ordered Hg0.5Zn0.5S (space group I-42d, tetragonal) was studied in r²SCAN, where its specific heat at constant volume at 298 K equals 0.279 J/g·K.

Holes in the valence band of SiO2 (space group P6322, hexagonal) was studied in HSE06 with spin–orbit coupling, where its thermopower at 900 K for a doping level of 1e+18 cm⁻³ equals 827 uV/K, its thermopower at 900 K for a doping level of 1e+19 cm⁻³ equals 629 uV/K, its thermopower at 900 K for a doping level of 1e+20 cm⁻³ equals 430 uV/K and its thermopower at 900 K for a doping level of 1e+21 cm⁻³ equals 233 uV/K.

YScS3 (space group Pnma, orthorhombic) was studied in r²SCAN, where its Y a-axis RMS displacement at 298 K equals 0.113 Å, its Y rms displacement from equilibrium along b, ⟨u_b²⟩^(1/2), at 298 K equals 0.074 Å, its root-mean-square displacement of yttrium along the c axis at 298 K equals 0.085 Å, its Sc a-axis RMS displacement at 298 K equals 0.117 Å, its Sc rms displacement from equilibrium along b, ⟨u_b²⟩^(1/2), at 298 K equals 0.078 Å and its root-mean-square displacement of scandium along the c axis at 298 K equals 0.083 Å.

Within PBEsol with spin–orbit coupling, PtSbS (space group P213) is found to have a relative increase in electrical resistivity with temperature at 300 K of 0.36 % per K, a 77 K resistivity of 12 micro-ohm cm, a ρ_wire (8 nm, 300 K, best of three axes) of 120 micro-ohm cm, a current-weighted average electron MFP ⟨ℓ⟩ at 300 K of 5.4 nm, a transport relaxation time τtr (Drude model, 300 K) of 9.0 fs and a κe (Wiedemann–Franz, 300 K) of 10 W/m-K.